First-principles data

LDA gives Ti2CrN3 in Immm (remark: doubtful: it includes the strain energy of another functional's geometry) an E_f of -1.95 eV per atom.
SevenNet-0 (machine-learned potential) gives CaLi5 in P6/mmm, hexagonal an E_f of 0.02 eV per atom.
PBE predicts that CrFeHfGe2 in Pbcm, orthorhombic has an E_f of -0.32 eV per atom.
PET-OMAD-S (machine-learned potential) predicts that TlAl7 in R-3m, rhombohedral has an E_f of 0.12 eV per atom.
PBEsol predicts that Cs2Pd2PtS4 in Fmmm, orthorhombic has an E_f of -0.80 eV per atom.
PBE predicts that TaVP in Pnma, orthorhombic has an E_f of -0.83 eV per atom.
PET-MAD-S 1.6 (machine-learned potential) predicts that TaNbC2 in P-6m2, hexagonal has an E_f of -0.33 eV per atom.
vdW-DF-cx gives W2MoO9 in Cmmm an E_f of -2.13 eV per atom.
LDA gives MgSnS2 in P4/nmm, tetragonal (remark: doubtful: it includes the strain energy of another functional's geometry) an E_f of -0.79 eV per atom.
LDA gives MgHgZn6S8 in P3m1, trigonal (remark: doubtful: it includes the strain energy of another functional's geometry) an E_f of -0.87 eV per atom.
PBE predicts that Lu9W4Mn in P63/mmc, hexagonal has an E_f of 0.20 eV per atom.
PW91 predicts that CoPtAl in P3m1 (remark: doubtful: it includes the strain energy of another functional's geometry) has an E_f of -0.28 eV per atom.